Calculated properties

With PET-MAD-S 1.6 (machine-learned potential), we obtain for YPd2Sn (space group Fm-3m) a lowest zone-center optical phonon frequency (negative if imaginary) of 52.62 cm^-1.
Calculations on LuAlTa2O8 (space group Cmmm, #65) with WC yield a direction-averaged hole mass mh (harmonic mean) of 2.585 m_e.
With BEEF-vdW, we obtain for SrAgCuSi2 (space group F222, #22) a DOS near EF (about ±0.4 eV) of 0.334 states/eV per atom.
Calculations on KMgSb (space group P6_3/mmc, #194) with PBEsol on HSE06 bands + SOC (remark: doubtful) yield a mean mobility of electrons over crystal directions at 300 K of 470.0 cm² V⁻¹ s⁻¹, an electron mobility (⊥ c, 300 K) of 537.7 cm² V⁻¹ s⁻¹, an electron mobility along the c axis at 300 K of 334.6 cm² V⁻¹ s⁻¹, a μp at 300 K (isotropic average) of 99.14 cm² V⁻¹ s⁻¹, an in-plane (ab) hole mobility at 300 K of 139.9 cm² V⁻¹ s⁻¹ and a hole mobility along the c axis at 300 K of 17.68 cm² V⁻¹ s⁻¹.